We ran PET-OMat-S (machine-learned potential) on Ni2WTiSi4 in P2/m and found that its energy of formation is -0.33 eV per atom.
We ran PBEsol on CuFeSb in P4/nmm and found that its energy of formation is 0.01 eV per atom.
We ran HSE06+D3(BJ) on C4H9Cl2F3O3PSeSb in P21/c and found that its energy of formation is -0.62 eV per atom.
We ran r2SCAN on RuFe3Ga4 in P4/mmm (remark: doubtful: it relaxed to a cell whose proportions differ from the given one's by over 8%) and found that its energy of formation is -0.06 eV per atom.